Calculated properties

At the DD-PBE0 on HSE06 geometries level, an oxygen–zinc divacancy (VO–VZn) in monoclinic InGaZnO$_4$ (IGZO) [P2/m] (Ga and Zn ordered in rows, charge +1, spin 1/2, on the O site with 2 Ga and 2 Zn at a mean 1.99 Å, about C1 symmetry, nucleus: In with 6 O at 2.12 to 2.23 Å, 2.22 Å from the atom with the most spin) shows an indium-115 quadrupole coupling constant eQV_zz/h of 178 MHz and a net spin within the atom's Voronoi cell of -0.005 electrons.

At the r2SCAN on HSE06 geometries level, the nitrogen–nitrogen complex (NO–NO) in bixbyite indium(III) oxide [Ia$\bar{3}$] (charge +3, spin 1/2, about C1 symmetry, nucleus: In with 5 O at 2.09 to 2.18 Å, 3.58 Å from the atom with the most spin) shows an indium-115 quadrupole coupling constant eQV_zz/h of 301 MHz and a net spin within the atom's Voronoi cell of 0.004 electrons.

According to HSE06 hybrid DFT, In on Hf's site in monoclinic HfO2 [P21/c] (charge +1, spin 1, about C1 symmetry, nucleus: In with 7 O at 2.08 to 2.50 Å, part of the defect, 2.21 Å from the atom with the most spin) (remark: a lower, rearranged state exists; the sign means little, as η is near 1) has an indium-115 quadrupole coupling constant eQV_zz/h of 125 MHz and a quadrupolar asymmetry parameter η$_Q$ of 0.94.